DFT results

We ran Boltzmann equation in PET-MAD, on a structure that the potential relaxed and DFT didn't on Zn₄PtO₅ (space group P4₂/mmc) (temperature: 300) and found that its mean LTC at 300 K (phonon Boltzmann equation, machine-learned force field) is 24.85 W/m-K, its highest principal lattice thermal conductivity at 300 K from the Peierls–Boltzmann equation with a machine-learned force field is 28.49 W/m-K, its smallest principal value of the MLIP-based BTE lattice thermal conductivity tensor at 300 K is 17.57 W/m-K, its κph anisotropy ratio (max/min, 300 K, MLFF + BTE) is 1.62, its MLIP-BTE average κ_lat at 300 K with no isotope scattering is 26.67 W/m-K and its mode-averaged relative phonon linewidth ⟨Γ/ω⟩ (MLFF + BTE, 300 K) is 0.6 %. When hexagonal perovskite barium nickelate is calculated with r2SCAN+rVV10, the total magnetic moment per atom is 0.00 μB/atom. We ran r2SCAN on KNaTa₂O₆ (space group R3m) and found that its ion-clamped dielectric constant is 4.73, its wavenumber of the softest optical phonon is -15 1/cm and its max. Gamma-point phonon frequency (incl. LO/TO splitting) is 957 1/cm. We ran r2SCAN on Zr₃C₂ (space group P3̄m1) and found that its largest atom-resolved magnetic moment is 0.07 Bohr magnetons, its saturation magnetization is 0.00 T, its absolute value of the spin polarization at EF is 0.0 % and its FM stabilisation energy against the most favourable competing order is -6 meV per magnetic atom. When Na2CdS2 (space group P-3m1) is calculated with r2SCAN, the calculated energy gap is 2.11 eV. When KTaSiO₅ (space group Cm) is calculated with HSE06, the calculated energy gap is 4.61 eV. When AgCuSe2 (space group P-4m2) is calculated with r2SCAN, the ΔHf is -0.07 eV atom⁻¹. When Ba₃SnO₃Te (space group P6₃mc) is calculated with an independent-particle absorption spectrum (r2SCAN, shifted to HSE06's gap), the double refraction for 589 nm light is 0.002, the refractive index at 589 nm is 2.34 and the calculated offset of the absorption edge above Eg is 0.40 eV.